First-principles data

Formula & Case & Method & Remark & NQCC C_Q for ¹⁷O [MHz] \\
\hline
low-density non-crystalline InGaZnO₄ (mass density 5.24 g/cm³) & O atom (bonded to 2 In and 1 Ga; 2.93 Å from the defect) at an O vacancy (charge 0; the missing O was bonded to 2 Ga and 1 Zn; nearest metals Zn at 1.4 Å, Ga at 1.7 Å, Ga at 2.8 Å, Ga at 3.6 Å and In at 3.7 Å) & HSE06 on r2SCAN geometries & such values missed their lab check; a learned potential made the glass; the sign means little, as η is near 1 & -3.40 \\